Calculations on a (10$\bar{1}$0) slab of HfNiAl in No. 189 (17.7 Å thick) with GGA-PBEsol yield a work function of 3.97 eV.
Calculations on phosphorus incorporated on the oxygen sublattice in BaAlBO$_{3}$F$_{2}$ in No. 190 (1/18 substitution) with r²SCAN yield a total magnetization of the cell of 1 μ_B and a maximum spin magnetic moment on a single atom of 0.279 μ_B.
Calculations on Li2BaNb2O7 in I4/mmm with DD-RSH-CAM yield a computed largest energy gap near the Fermi level of 3.916 eV and a computed E$_{LUMO}$ − E$_{HOMO}$ of 3.916 eV.
With rev-vdW-DF2, we obtain for a (111) slab of L12 Mn$_{3}$Sb (6.5 Å thick) a work function of 4.37 eV.